Computed values

Task: estimate the r2SCAN+rVV10 result for C4H12F10N2Th2 [P2_1/c].
Answer: nearest neighbours (N–H) 1.04 Å, nearest neighbours (H–C) 1.08 Å, nearest neighbours (H–F) 1.65 Å and nearest neighbours (Th–F) 2.27 Å

Q: What does r2SCAN give for Nb6SnBi [Pm-3]?
A: The nearest neighbours (Nb–Nb) is 2.63 Å, the nearest neighbours (Nb–Sn) is 2.97 Å and the nearest neighbours (Nb–Bi) is 2.99 Å.